LaOF (F-43m) by HSE06@PBE -> theoretical lowest direct band-gap energy E_dir 7.231 eV
ordered Sn0.25Si0.75C (P-43m), +1% biaxial strain in the (111) plane, other dimensions held by PBEsol -> wavenumber of the lowest-lying optical phonon at the Brillouin zone centre (negative if imaginary) 216.7 cm-1, average electronic part of the relative permittivity 8.083, static refractive index n(0) averaged over directions 2.843